| compound | space group | system | theory | result |
|---|---|---|---|---|
| CrWGe$_2$Si$_2$ | #38 | +3% biaxial strain parallel to (001) | DFT-PBE | longest W–neighbour distance in the first coordination sphere 2.713 angstrom; out-of-plane strain ε$_⊥$ for the (001) orientation -1.177 % |
| vacancy-ordered double perovskite Rb2SnBr6 | Fm-3m | +1.5% biaxial strain in the (110) plane | DFT-PBEsol | density 4.169 g/cm³; mean nearest-neighbor separation 2.865 angstrom; min. Rb–1NN distance 3.725 angstrom; longest Rb–neighbour distance in the first coordination sphere 3.814 angstrom; out-of-plane strain ε$_⊥$ for the (110) orientation -0.884 % |